Crystal, Space group, Case, Theory, Remark, Result
VNi, "P4/mmm, tetragonal", "(110) surface, 10.6 Å thick film", r2SCAN meta-GGA, -, work function Φ 4.35 eV
HfV3In2C2, "P3m1, trigonal", "(11-20) surface, 7.6 Å thick film", r2SCAN meta-GGA, -, work function Φ 3.66 eV
Mg2Ge, "P-62m, hexagonal", -, MACE-MPA-0 (machine-learned potential), -, mean atomic volume 20.0 Å³/atom
Ag2Zn2InGaS6, "P1, triclinic", -, HSE06 hybrid DFT, -, calculated band gap 1.75 eV
CaPdO3, "P6322, hexagonal", "neutral interstitial Ca (Ca_i), calculated in a cell of 30 atoms", TASK, -, net spin magnetization integrated over the cell 2 μ_B; maximum site-projected spin moment 0.380 μ_B
MgLa2Y, "C2/m, monoclinic", "neutral Y monovacancy (V_Y), relative to the pure elements, supercell of 32 atoms", DFT-LDA, doubtful: it includes the strain energy of another functional's geometry, E_f 1.67 eV
YLuO3, "Cm, monoclinic", "Ba atom occupying a Lu lattice site (Ba_Lu) (site 2 of 3), 1-in-6 replacement", PET-OMat-S (machine-learned potential), -, substitution energy 4.92 eV
elpasolite Cs2NaFeCl6, -, "neutral interstitial Cs (Cs_i), relative to the pure elements, supercell of 30 atoms", r²SCAN+rVV10, doubtful: it includes the strain energy of another functional's geometry, E_f -0.65 eV
MgAuAg3, "Cmcm, orthorhombic", -, PBEsol+D3(BJ), -, electronic density of states near the Fermi level (within about 0.2 eV) 0.300 states/eV per atom
SiWO5, "C2/c, monoclinic", "Bi atom occupying a Si lattice site (Bi_Si), 1-in-4 replacement", r2SCAN meta-GGA, -, net spin magnetization integrated over the cell 1 μ_B; maximum site-projected spin moment 0.198 μ_B
Ni5Ga2Sb, "I4/mmm, tetragonal", -, r²SCAN+SOC, -, electronic density of states near the Fermi level (within about 0.4 eV) 0.508 states/eV per atom
Y3Sc3In2N8, "P2/m, monoclinic", -, r2SCAN meta-GGA, -, heat of formation -1.53 eV/atom